r2SCAN+rVV10+SOC gives a free-standing 2D crystal of HfTaS2Se2 in #12 (2-layer) a density of states within about 0.2 eV of the Fermi energy of 0.393 states/eV per atom.

r²SCAN gives LiMnIrO6 in #149 (remark: doubtful) an E_f of -1.27 eV per atom.